Formula; Symmetry; Case; Functional; Remark; Isotropic ¹³⁹La hyperfine coupling a [MHz]; Axial ¹³⁹La hyperfine coupling b (A∥ = a + 2b) [MHz]
hexagonal La2O3; P-3m1; Si on La's site next to Y on La's site, charge 0, spin 1/2, about Cs symmetry, nucleus: La with 7 O at 2.39 to 2.88 Å, 3.69 Å from the atom with the most spin, mean of 2 alike; r2SCAN on HSE06 geometries; "this charge is never the stable one; the isotropic part lacks core polarization"; 32.7; 9.23